Cu$_{2}$AgSn (Fm$\bar{3}$m), under biaxial strain of +2.25% in the (001) plane; DFT-r2SCAN; density of states within about 0.2 eV of the Fermi level: 0.213 states/eV per atom; mean Fermi velocity: 12.53 10⁵ m/s; energy relative to the unstrained cell: 1.855 meV/atom; mean in-plane stress, positive in tension: 0.424 GPa
TiPtSe$_{4}$ (P$\bar{3}$m1), +2% biaxial strain parallel to (0001), zero out-of-plane strain; GFN1-xTB (tight binding) (remark: doubtful: it relaxed to a cell whose proportions differ from the given one's by over 8%); density of states within about 0.2 eV of the Fermi level: 0.836 states/eV per atom; energy relative to the unstrained cell: 6.741 meV/atom; mean in-plane stress, positive in tension: 2.760 GPa
InGaAsSb (R3m), -4.5% biaxial strain in the (0001) plane; DFT-PBE; density of states within about 0.2 eV of the Fermi level: 0.169 states/eV per atom; mean Fermi velocity: 4.580 10⁵ m/s; energy relative to the unstrained cell: 35.95 meV/atom; mean in-plane stress, positive in tension: -4.329 GPa
NiSe, isolated sheet, strained +1% along both in-plane axes; revPBE; density of states within about 0.2 eV of the Fermi level: 1.228 states/eV per atom; energy relative to the unstrained cell: 0.530 meV/atom; mean in-plane stress, positive in tension: 0.382 N/m
Sr2HfMnO6 (P4/mmm), -1.2% biaxial strain in the (001) plane; DFT-PBEsol (remark: not the ground state; doubtful); density of states within about 0.2 eV of the Fermi level: 0.121 states/eV per atom; spin polarisation near the Fermi level: 89.24 %
Nb, at 4 GPa; DFT-PBEsol; density of states within about 0.2 eV of the Fermi level: 1.456 states/eV per atom; mean Fermi velocity: 5.824 10⁵ m/s
CaCo2Ge2 (I4/mmm); DFT-PBE; density of states within about 0.2 eV of the Fermi level: 0.450 states/eV per atom
elpasolite Rb$_{2}$KVF$_{6}$; DFT-PBEsol; density of states within about 0.2 eV of the Fermi level: 0.754 states/eV per atom; spin polarisation near the Fermi level: 100 %; largest spin moment on one atom: 1.842 μB
B2 CoAl (Pm$\bar{3}$m); DFT (LDA); density of states within about 0.2 eV of the Fermi level: 0.389 states/eV per atom; mean Fermi velocity: 3.068 10⁵ m/s
Ti2PdPtSi4 (Pm), on the lattice of Ti2PdNiSi4; WC (remark: doubtful); density of states within about 0.2 eV of the Fermi level: 0.248 states/eV per atom
MoP2 (C2/m), +3% biaxial strain in the (001) plane; DFT (LDA); density of states within about 0.2 eV of the Fermi level: 0.332 states/eV per atom
TiSi (Cmmm), +3% biaxial strain in the (100) plane; DFT-PBEsol; density of states within about 0.2 eV of the Fermi level: 0.600 states/eV per atom; mean in-plane stress, positive in tension: 5.376 GPa